First-principles data

When P6 Pb1 Sn2 Zn3 (#115) (-3.6% biaxial strain parallel to (100)) is calculated with SevenNet-l3i5 (machine-learned potential), the V/N is 22.8 Å3/atom.